Simulation summary

[r2SCAN] W2RuB6 (Cmcm): atomic volume = 9 Å3/atom
[r2SCAN] Mn3Ni2Zn (101) surface (C2/m): E_surf = 1.8 J/m²
[r2SCAN] WBeC2 (I-42d): net magnetization = 0.0 μB/atom
[HSE06] MgAgAs-type LuNiSb: theoretical Eg = 0.3 eV